PET-MAD-S 1.6 (machine-learned potential) predicts that ScAu3 (001) (space group #59) (14.9 Å thick) has a specific surface energy of 1.1 J/m^2.